Simulation summary

Task: estimate the DD-r2SCAN result for interstitial W (Wᵢ) in GaAs (N↑ − N↓ equivalent to 2 μB at q = +2 and 1 μB at q = +1) (remark: such values missed their lab check).
Answer: Franck–Condon shift dFC in charge state +2, from the geometry of charge state +1 0.17 eV, dimensionless Huang–Rhys coupling constant S for the defect relaxing in charge state +2 from its charge +1 geometry 14, ħΩ (charge +2, +2/+1 configuration coordinate) 12 meV, Franck–Condon shift dFC in charge state +1, from the geometry of charge state +2 0.17 eV, dimensionless Huang–Rhys coupling constant S for the defect relaxing in charge state +1 from its charge +2 geometry 12 and ħΩ (charge +1, +2/+1 configuration coordinate) 13 meV

Task: estimate the HISS result for the vacancy–Be complex (V(O)–Be(Ga)) in beta-Ga₂O₃ (Ga site with 4 O neighbours at a mean 1.84 Å and O site with 3 Ga neighbours at a mean 1.91 Å, magnetic moment 1 μ_B at q = 0 and 0 μ_B at q = -1, metastable configuration at q = -1) (remark: one charge is never the lowest (negative U); such values missed their lab check).
Answer: Franck–Condon shift dFC in charge state 0, from the geometry of charge state -1 2.17 eV, dimensionless Huang–Rhys coupling constant S for the defect relaxing in charge state 0 from its charge -1 geometry 77, ħΩ (charge 0, 0/-1 configuration coordinate) 26 meV and ħΩ (charge -1, 0/-1 configuration coordinate) 24 meV

Task: estimate the r2SCAN result for a N-for-O substitution (N(O)) in α-Al₂O₃ (N↑ − N↓ equivalent to 1 μB at q = +2 and 0 μB at q = +1) (remark: the spin is unsure; from an extrapolated curve; such values missed their lab check).
Answer: Franck–Condon shift dFC in charge state +2, from the geometry of charge state +1 1.49 eV and dimensionless Huang–Rhys coupling constant S for the defect relaxing in charge state +2 from its charge +1 geometry 22

Task: estimate the HISS result for the O–H complex (Oᵢ–Hᵢ) in monoclinic HfO₂ (total magnetic moment 0 μB for q = +1 and 1 μB for q = 0, metastable configuration at q = 0) (remark: a lower electronic state was found; one charge is never the lowest (negative U); such values missed their lab check).
Answer: Franck–Condon shift dFC in charge state +1, from the geometry of charge state 0 3.25 eV, dimensionless Huang–Rhys coupling constant S for the defect relaxing in charge state +1 from its charge 0 geometry 63, ħΩ (charge +1, +1/0 configuration coordinate) 50 meV and ħΩ (charge 0, +1/0 configuration coordinate) 34 meV